r2SCAN predicts that monoclinic Ca2Ir2Zn3Ga (space group Cm, no. 8) has a NN Ir–Ga separation of 2.51 Å, a NN Ir–Zn separation of 2.53 Å and a NN Ca–Ir separation of 2.92 Å.
r2SCAN predicts that orthorhombic KCuZrF7 (space group Cmcm, no. 63) has a NN Cu–F separation of 1.86 Å, a NN Zr–F separation of 2.01 Å and a NN K–F separation of 2.68 Å.
r2SCAN predicts that rhombohedral Ba3Rh7Si2 (space group R-3m, no. 166) has a NN Rh–Si separation of 2.37 Å, a Rh–Rh nearest-neighbor distance of 2.77 Å, a NN Ba–Si separation of 3.32 Å and a NN Ba–Rh separation of 3.34 Å.
r2SCAN gives monoclinic CoIrS4 (space group P2_1/c, no. 14) a S–S nearest-neighbor distance of 2.14 Å, a NN Co–S separation of 2.35 Å and a NN Ir–S separation of 2.36 Å.